formula; symmetry; method; calculated bandgap energy [eV]
ReCrO5; C2/c; r²SCAN+rVV10; 0.00
PtBaGe; P2_13; r2SCAN meta-GGA; 0.00